HgTe (P3221), Zn substituting for Hg, 1 in 12
functional: PBE+D4
remark: doubtful: it includes the strain energy of another functional's geometry
substitution energy: -0.4 eV

rhombohedral ScGaZnO4 (R3m, rhombohedral), substitutional Pb impurity at the Sc site (PbSc), 1 in 4
functional: PET-OMat-S (machine-learned potential)
substitution energy: 7.2 eV

anti-bixbyite beryllium phosphide, substitutional Cu impurity at the Be site (CuBe), 1 in 24
functional: r²SCAN+D3(BJ)-ATM
remark: doubtful
substitution energy: 0.6 eV

trigonal ordered Hf0.5Zr0.5Se0.5Te1.5 (P3m1, trigonal), substitutional Br impurity at the Te site (BrTe) (site 2 of 6), 1 in 18
functional: PBE+D3(BJ)
substitution energy: -0.9 eV